{"formula": "LuPaO₄", "sg": "P4/mmm", "xc": "r2SCAN meta-GGA", "ρ [g/cm^3]": 10.38, "energy relative to competing phases [meV/atom]": -126, "atomization energy per atom [eV per atom]": 7.66}
{"formula": "Si2ON2", "sg": "Cmc21", "xc": "r2SCAN+D4", "ρ [g/cm^3]": 2.83, "energy relative to competing phases [meV/atom]": -18, "observed": "density = 2.84 g/cm³ (sinoite)"}
{"formula": "AlTi₄N₃ MAX phase", "xc": "DFT (PBEsol)", "ρ [g/cm^3]": 4.89, "D(E_F) [per eV per atom]": 0.15, "observed": "density = 4.7 g/cm³ (413 MAX phase)"}
{"formula": "ScMoC₂", "sg": "P6₃/mmc", "xc": "r2SCAN meta-GGA", "ρ [g/cm^3]": 6.18, "energy relative to competing phases [meV/atom]": 6, "atomization energy per atom [eV per atom]": 6.68, "D(E_F) [per eV per atom]": 0.70}
{"formula": "neodymium cobaltite (NdCoO₃)", "sg": "R3̄c", "xc": "r2SCAN meta-GGA", "ρ [g/cm^3]": 7.81, "observed": "NdCoO3 (perovskite, Pnma): density = 7.738 g/cm³ (from unit-cell volume)"}
{"formula": "LiNdTi2O6", "sg": "Pmc21", "xc": "DFT (PBEsol)", "ρ [g/cm^3]": 5.13}
{"formula": "ScZr2N", "sg": "P63/mmc", "xc": "r2SCAN meta-GGA", "ρ [g/cm^3]": 5.43, "atomization energy per atom [eV per atom]": 6.01, "D(E_F) [per eV per atom]": 0.958}
{"formula": "AgNO₃·H₂O", "sg": "C2", "xc": "r2SCAN+D4", "ρ [g/cm^3]": 3.60}